Computed values

LaSbTe (space group P4/nmm, No. 129), (100) surface, 6.5-Å-thick slab by PBEsol (remark: doubtful) → density of states within about 0.2 eV of the Fermi level 0.871 states/eV per atom
VNbSe4 (space group P2/m), sheet, 1 layer by vdW-DF-cx (remark: doubtful: the k-mesh, or the interpolation on it, may be too coarse) → density of states within about 0.2 eV of the Fermi level 0.493 states/eV per atom, spin polarisation near the Fermi level 1.26 %
PtPdSi2 (space group Pmc2_1, No. 26) by PBEsol → density of states within about 0.2 eV of the Fermi level 0.248 states/eV per atom
Sc2AlAs3 (space group Immm, No. 71) by PBE → density of states within about 0.2 eV of the Fermi level 0.176 states/eV per atom